DFT results

formula & space group & method & remark & result \\
\hline
MnPd$_{2}$F$_{6}$ & Aea2, no. 41 & r²SCAN+U & - & largest atomic magnetic moment 4.18 μ_B; magnetic polarization J 0.00 T; lowest energy among non-FM spin configurations, referenced to FM -91 meV per magnetic atom \\
Mg2Co5NiC2 & P4/mmm & r²SCAN & - & largest atomic magnetic moment 1.26 μ_B; magnetic polarization J 0.00 T; magnitude of the spin polarization at the Fermi level 0.0 %; lowest energy among non-FM spin configurations, referenced to FM -17 meV per magnetic atom \\
CrVO$_{3}$ & R3c, no. 161 & r²SCAN+U & the magnetic order is undecided & largest atomic magnetic moment 2.39 μ_B; magnetic polarization J 0.00 T; lowest energy among non-FM spin configurations, referenced to FM -29 meV per magnetic atom \\
Na$_{2}$Mn$_{2}$Si$_{2}$O$_{7}$ & C2, no. 5 & GGA-PBEsol & - & largest atomic magnetic moment 3.78 μ_B; magnetic polarization J 0.00 T; lowest energy among non-FM spin configurations, referenced to FM -99 meV per magnetic atom \\
K$_{2}$Mn$_{2}$O$_{3}$ & P2$_{1}$/c, no. 14 & r²SCAN & - & largest atomic magnetic moment 3.78 μ_B; magnetic polarization J 0.00 T; lowest energy among non-FM spin configurations, referenced to FM -165 meV per magnetic atom \\
PbCoF$_{6}$ & C2/m, no. 12 & r²SCAN+U & - & largest atomic magnetic moment 2.63 μ_B; magnetic polarization J 0.00 T; lowest energy among non-FM spin configurations, referenced to FM -7.8 meV per magnetic atom \\
Ba$_{2}$GdCl$_{7}$ & P2$_{1}$/c, no. 14 & r²SCAN+rVV10 & the magnetic order is undecided & largest atomic magnetic moment 6.96 μ_B; magnetic polarization J 0.29 T; lowest energy among non-FM spin configurations, referenced to FM 0.0 meV per magnetic atom \\
K2PbCoO4 & C2 & r²SCAN & - & largest atomic magnetic moment 2.90 μ_B; magnetic polarization J 0.00 T; lowest energy among non-FM spin configurations, referenced to FM -30 meV per magnetic atom \\
Na$_{2}$MnFeH$_{6}$ & R3m, no. 160 & GGA-PBE & - & largest atomic magnetic moment 3.28 μ_B; magnetic polarization J 0.59 T; lowest energy among non-FM spin configurations, referenced to FM 14 meV per magnetic atom \\
UGeAs & P4/nmm, no. 129 & r²SCAN & - & largest atomic magnetic moment 1.91 μ_B; magnetic polarization J 0.00 T; magnitude of the spin polarization at the Fermi level 0.0 %; lowest energy among non-FM spin configurations, referenced to FM -28.7 meV per magnetic atom \\
Ca$_{2}$CrOsO$_{6}$ & P2$_{1}$/c, no. 14 & r²SCAN & - & largest atomic magnetic moment 2.23 μ_B; magnetic polarization J 0.00 T; lowest energy among non-FM spin configurations, referenced to FM -177 meV per magnetic atom \\
Sr$_{2}$EuPbO & P4/mmm, no. 123 & r²SCAN+rVV10 & - & largest atomic magnetic moment 6.75 μ_B; magnetic polarization J 0.00 T; magnitude of the spin polarization at the Fermi level 0.0 %; lowest energy among non-FM spin configurations, referenced to FM -10 meV per magnetic atom \\
Pb$_{2}$ZnOsO$_{6}$ & C2/m, no. 12 & r²SCAN & - & largest atomic magnetic moment 0.95 μ_B; magnetic polarization J 0.19 T; magnitude of the spin polarization at the Fermi level 100 %; lowest energy among non-FM spin configurations, referenced to FM 27 meV per magnetic atom \\
Na2CrTcO6 & P21/c & r²SCAN+U & - & largest atomic magnetic moment 2.09 μ_B; magnetic polarization J 0.00 T; magnitude of the spin polarization at the Fermi level 0.0 %; lowest energy among non-FM spin configurations, referenced to FM -137 meV per magnetic atom \\
CuNi$_{3}$O$_{4}$ & I4/mmm, no. 139 & r²SCAN & - & largest atomic magnetic moment 1.57 μ_B; magnetic polarization J 0.00 T; lowest energy among non-FM spin configurations, referenced to FM -135 meV per magnetic atom \\
KVCl$_{3}$ & Pnma, no. 62 & r²SCAN+U & - & largest atomic magnetic moment 2.45 μ_B; magnetic polarization J 0.00 T; lowest energy among non-FM spin configurations, referenced to FM -90.9 meV per magnetic atom \\